{"formula": "ABC-type thermal ALD of Co on Co(0001) (A = Co(CO)3(NO), B = O2, C = NH3)", "case": "doses: 10 Pa for 2 s then 100 Pa for 10 s then 100 Pa for 10 s, with 5 s purges", "xc": "a mean-field microkinetic model on RPBE//rev-vdW-DF2 (worse than guessing on published processes)", "remark": "this model missed its lab check; the model has no sink for the precursor's carbon, so any that stays limits growth; no growth of Co, with solid Co3O4 favoured; that may be false, as this functional puts deposition too far uphill", "net Co growth per cycle (100 °C) [atoms/nm²]": 0.0076}
{"formula": "thermal ALD of CoSi2 on Si-terminated CoSi2(111) using Co2(CO)8, SiCl4 and H2 in sequence", "case": "doses: 10 Pa for 2 s then 100 Pa for 10 s then 100 Pa for 10 s, with 5 s purges", "xc": "a mean-field microkinetic model on optB88-vdW//rev-vdW-DF2 (worse than guessing on published processes)", "remark": "this model missed its lab check; growth from the precursor alone may be false; the model has no sink for the precursor's carbon, so any that stays limits growth; unlimited, CVD-like growth from an endless supply of gas, off the film's composition, with solid C favoured", "net Co growth per cycle (300 °C) [atoms/nm²]": 1.0, "net Co growth per cycle (400 °C) [atoms/nm²]": 61}